When a Ni_Fe center in iron monoboride [#63] (sublattice concentration 1/12) is calculated with MS0, the electronic DOS in a window of about ±0.4 eV centered on the Fermi energy is 0.412 states/eV per atom, the spin polarization P close to the Fermi level is -27.27 %, the net magnetic moment of the simulation cell (spin only) is 18.19 μB and the largest atomic spin magnetic moment is 1.764 μB.

When a V_Pt^× center in CmPt2 [#227] (cell size N_atoms = 24) is calculated with DFT-HSE06, the electronic DOS in a window of about ±0.4 eV centered on the Fermi energy is 0.373 states/eV per atom, the spin polarization P close to the Fermi level is 11.25 %, the net magnetic moment of the simulation cell (spin only) is 56.44 μB and the largest atomic spin magnetic moment is 6.932 μB.

When a V_Ni^× center in ScNi4Zn [#216] (cell size N_atoms = 24) is calculated with DFT-r2SCAN, the electronic DOS in a window of about ±0.4 eV centered on the Fermi energy is 0.779 states/eV per atom.

When InSnSb [#216] is calculated with rMS-RPBEl (remark: doubtful), the electronic DOS in a window of about ±0.4 eV centered on the Fermi energy is 0.358 states/eV per atom.

We ran r2SCAN+SOC on a Ta_Ti center in TiCoSi [#189] (sublattice concentration 1/9) and found that its electronic DOS in a window of about ±0.4 eV centered on the Fermi energy is 0.638 states/eV per atom.

When an Au_Ag center (site 1 of 2) in Pt3Ag4 [#146] (sublattice concentration 1/16) is calculated with r2SCAN+SOC, the electronic DOS in a window of about ±0.4 eV centered on the Fermi energy is 0.582 states/eV per atom.

When a Cr_Ta center in L12 TaCo3 (sublattice concentration 1/8) is calculated with DFT-PBEsol, the electronic DOS in a window of about ±0.4 eV centered on the Fermi energy is 1.048 states/eV per atom.

We ran DFT-PBEsol on Sr3Pd3Ga2Sn [#38] and found that its electronic DOS in a window of about ±0.4 eV centered on the Fermi energy is 0.480 states/eV per atom and its alloy formation enthalpy from the P-62m parent compounds SrPdGa and SrPdSn is 3.552 meV atom⁻¹.

When a Te_P center (8-fold site) in Zr3Pd4P4 [#71] (sublattice concentration 1/12) is calculated with DFT-r2SCAN, the electronic DOS in a window of about ±0.4 eV centered on the Fermi energy is 0.373 states/eV per atom.

We ran DFT-PBEsol on N substituting for C in Zr4C2O [P-1] (1 in 10) and found that its electronic DOS in a window of about ±0.4 eV centered on the Fermi energy is 0.349 states/eV per atom.

We ran HLE17 on a neutral Ti-on-Rh antisite in TiRh2Si [I4/mmm] (32-atom cell) and found that its electronic DOS in a window of about ±0.4 eV centered on the Fermi energy is 0.554 states/eV per atom.

When a Ge_P center in Sc6P2As3Sb [#12] (sublattice concentration 1/6) is calculated with r2SCAN+SOC, the electronic DOS in a window of about ±0.4 eV centered on the Fermi energy is 0.173 states/eV per atom.

We ran DFT-PBEsol on Ti3Sn [#139] and found that its electronic DOS in a window of about ±0.4 eV centered on the Fermi energy is 1.262 states/eV per atom.

We ran DFT-HSE06 on AgCu4AuSn2 [Amm2] and found that its electronic DOS in a window of about ±0.4 eV centered on the Fermi energy is 0.215 states/eV per atom.

When a V_Pt^× center (site 1 of 5) in MgHfPt14 [#123] (cell size N_atoms = 32) is calculated with DFT-r2SCAN, the electronic DOS in a window of about ±0.4 eV centered on the Fermi energy is 0.998 states/eV per atom.

When Sr2PdNi3As4 [#115] is calculated with DFT-PBEsol, the electronic DOS in a window of about ±0.4 eV centered on the Fermi energy is 0.583 states/eV per atom.